Simulation summary

SrCa2Mg6N6 (P-31m) by DFT (LDA) (remark: doubtful: it includes the strain energy of another functional's geometry) -> energy of mixing from SrMg2N2 and CaMg2N2 in the P-3m1 structure 9.378 meV/atom